crystal & symmetry & expt. & theory & remark & result \\
\hline
ZnGaAl₃ & P2₁/m & - & DFT-r2SCAN & - & reflectivity at 450 nm 91 %; reflectivity at 550 nm 92 %; reflectivity at 633 nm 92 %; reflectivity at 650 nm 92 % \\
AgPbBiBr₆ & P3̄1c & - & r2SCAN+rVV10 & - & Bi quadrupolar coupling constant C_Q (absolute value) 18.2 MHz; highest pure quadrupole resonance frequency of bismuth 3.04 MHz; principal component of the electric field gradient at the bromine site -21.3 ×10²¹ V/m²; asymmetry parameter of the electric field gradient at Br 0.97; Br quadrupolar coupling constant C_Q (absolute value) 159 MHz; highest pure quadrupole resonance frequency of bromine 91.1 MHz \\
Cu₂InBS₄ & I4̄ & - & GW (G₀W₀@r2SCAN) & - & spectral weight of the quasiparticle peak at the VBM 0.71; QP weight at the CBM 0.79 \\
VCuGa & I4mm & - & DFT-r2SCAN & - & volume 13 Å^3/atom \\
CrSe₃ & P2₁/m & - & r2SCAN+rVV10 & - & Cr 3d PDOS per atom integrated over occupied states 4.9; centroid of the occupied Cr 3d PDOS (E_VBM = 0) -2.69 eV; Se 4p PDOS per atom integrated over occupied states 4.3; centroid of the occupied Se 4p PDOS (E_VBM = 0) -3.66 eV \\
NiNpCl₆ & P3̄1m & - & r2SCAN+U+rVV10 & - & electron effective mass m_e* along the c direction 16 mₑ \\
La₄AuAsTe₂ & P2/m & - & r2SCAN+rVV10 & - & La 5d PDOS per atom integrated over occupied states 2.1; La 4f PDOS per atom integrated over occupied states 0.2; occupied La 4f band centre relative to E_F -2.33 eV; Au 5d PDOS per atom integrated over occupied states 9.5; occupied Au 5d band centre relative to E_F -5.09 eV; As 4s PDOS per atom integrated over occupied states 1.5 \\
ZrIn5 & P4/mmm & - & DFT-r2SCAN & - & mean Bader charge on zirconium atoms 0.82 e; mean Bader charge on indium atoms -0.16 e \\
BaLa4In5 & P4/mmm & - & DFT-r2SCAN & - & theoretical band gap E_g 0.0 eV \\
K₃BSe₃ & C2/c & - & r2SCAN+rVV10 & - & volume 30 Å^3/atom \\
CsPaH₂Br₈ & P1̄ & - & r2SCAN+rVV10 & - & mean Bader charge on cesium atoms 0.87 e; mean Bader charge on protactinium atoms 2.43 e; mean Bader charge on hydrogen atoms 0.18 e; mean Bader charge on bromine atoms -0.46 e \\
FeCo₃ & I4/mmm & - & DFT-r2SCAN & - & (ρλ)_max (worst transport axis) 8.25 ×10⁻¹⁶ Ω m²; current spin polarization 49 % \\
Sr₂CaCu₂ & P4/mbm & - & DFT-r2SCAN & - & Ca quadrupolar coupling constant C_Q (absolute value) 0.768 MHz; highest pure quadrupole resonance frequency of calcium 0.165 MHz; principal component of the electric field gradient at the copper site 2.15 ×10²¹ V/m²; asymmetry parameter of the electric field gradient at Cu 0.95; Cu quadrupolar coupling constant C_Q (absolute value) 11.5 MHz; highest pure quadrupole resonance frequency of copper 6.53 MHz \\
GdHoCu₂O₄ & P3̄m1 & - & DFT-r2SCAN & - & m_n* parallel to the (001) plane 0.87 mₑ; electron effective mass m_e* along the c direction 3.3 mₑ \\
Sc₆MoBi₂ & P6̄2m & - & DFT-r2SCAN & - & volume 24 Å^3/atom \\
LaAg₃Ga₂ & Cmmm & - & DFT-r2SCAN & - & DOS at the Fermi level 0.39 per eV per atom \\
LaMgPd2Ge2 & P-3m1 & - & DFT-r2SCAN & - & energy width ΔE of the hyperbolic window 0.00 eV; average interband ε₂ between 800 and 2500 nm 25 \\
CoMn2V3(PO4)6 & P1 & - & r2SCAN+U & - & electron density-of-states effective mass 6.0 mₑ; effective density of states in the conduction band at 300 K 3.7e+20 per cm³; energy separation to the next conduction band of the same spin 0.01 eV; m_dh* 16 mₑ; N_v at 300 K 1.6e+21 per cm³; energy offset ΔE to the next same-spin valence band 0.19 eV \\
TiPd₂Pt & Cmcm & - & DFT-r2SCAN & - & reflectivity at 450 nm 62 %; reflectivity at 550 nm 63 %; reflectivity at 633 nm 63 %; reflectivity at 650 nm 63 % \\
BaMgAgGe₂ & I4̄m2 & - & DFT-r2SCAN & - & K_0 56 GPa \\
WFe₄Ge & Imma & - & DFT-r2SCAN & - & net magnetization 0.0 μ_B/atom \\
cubic nickel diarsenide & - & - & DFT-r2SCAN & - & K_0 127 GPa \\
PrGaO3 & Pnma & density = 7.399 g/cm³ (perovskite, from unit-cell volume) & DFT-r2SCAN & 4f levels left out & E_above_hull 0.0 meV per atom; density 7.34 g/cm^3 \\
C₁₂H₃₀IKN₆O₆ & R3̄ & - & r2SCAN+rVV10 & - & E_above_hull 141 meV per atom; E_coh 4.19 eV per atom; density 1.68 g/cm^3; formation energy with SOC -0.425 eV per atom \\